First-principles data

Q: What does r2SCAN meta-GGA give for RhIr3 in Fmmm?
A: The cell length a is 5.414 Å, the unit-cell edge length b is 5.420 Å, the unit cell dimension c is 7.667 Å, the crystallographic density Dx is 20.06 g cm⁻³, the mean distance to the closest neighbouring atom is 2.707 Å and the mean Ir–neighbor distance (12 nearest neighbors) is 2.709 Å.

Q: What does r2SCAN meta-GGA give for Na_Si in β-MoSi2 in P6222 (substitution level 1/18)?
A: The cell length a is 4.645 Å, the unit cell dimension c is 6.535 Å, the average distance from the impurity site to the 10 nearest atoms is 2.693 Å and the per-atom volume change ΔV/V0 is 1.984 %.

Task: estimate the r2SCAN+D3(BJ) result for Cd_Sb in rhombohedral Sb2STe2 in R-3m (substitution level 1/14).
Answer: cell length a 4.140 Å, unit cell dimension c 29.82 Å, average distance from the impurity site to the 6 nearest atoms 2.887 Å and per-atom volume change ΔV/V0 -0.936 %

Task: estimate the r2SCAN meta-GGA result for Ru substituting for Ge in MgGeAs2 in I-42d (1 in 8).
Answer: cell length a 5.947 Å, unit cell dimension c 11.12 Å, average distance from the impurity site to the 4 nearest atoms 2.355 Å and per-atom volume change ΔV/V0 -0.353 %

Q: What does r2SCAN meta-GGA give for orthorhombic MnSbS2Cl in Pnma (remark: not the ground state)?
A: The cell length a is 9.552 Å, the unit-cell edge length b is 3.814 Å, the unit cell dimension c is 12.35 Å, the crystallographic density Dx is 4.079 g cm⁻³, the mean distance to the closest neighbouring atom is 2.500 Å and the smallest interatomic separation is 2.475 Å.

Task: estimate the r2SCAN meta-GGA result for S_Br in tetragonal Rb2CuAuCl2Br4 in I4/mmm (substitution level 1/12).
Answer: cell length a 7.473 Å, unit cell dimension c 10.71 Å, average distance from the impurity site to the 2 nearest atoms 2.302 Å and per-atom volume change ΔV/V0 -0.615 %

Q: What does r2SCAN meta-GGA give for C substituting for S (3-fold site) in Al5S8 in F-43m (1 in 32)?
A: The cell length a is 10.03 Å, the average distance from the impurity site to the 3 nearest atoms is 1.821 Å and the per-atom volume change ΔV/V0 is 4.322 %.

Task: estimate the r2SCAN meta-GGA result for Hg_Ag in monoclinic La2Ag2O5 in C2/m (substitution level 1/8).
Answer: cell length a 13.08 Å, unit-cell edge length b 4.217 Å, unit cell dimension c 5.317 Å, average distance from the impurity site to the 4 nearest atoms 2.246 Å and per-atom volume change ΔV/V0 0.427 %

Task: estimate the r2SCAN meta-GGA result for In_Pd (10-fold site) in monoclinic Hf2VPd2Ni2As4 in Pm (substitution level 1/6).
Answer: cell length a 6.440 Å, unit-cell edge length b 3.853 Å, unit cell dimension c 7.384 Å, average distance from the impurity site to the 10 nearest atoms 2.933 Å and per-atom volume change ΔV/V0 2.367 %

Task: estimate the r2SCAN+D3(BJ) result for W substituting for Mo (site 1 of 2) in ZrTaMo2S8 in Pmm2 (1 in 4).
Answer: cell length a 3.293 Å, unit-cell edge length b 12.23 Å, unit cell dimension c 5.761 Å, average distance from the impurity site to the 6 nearest atoms 2.417 Å and per-atom volume change ΔV/V0 0.100 %

Task: estimate the r2SCAN meta-GGA result for orthorhombic CdZnS2 in Pmm2.
Answer: cell length a 3.960 Å, unit-cell edge length b 12.10 Å and unit cell dimension c 5.587 Å

Q: What does r2SCAN meta-GGA give for hexagonal Sr3NiAl3Ge2 in P-62m?
A: The cell length a is 7.206 Å and the unit cell dimension c is 4.520 Å.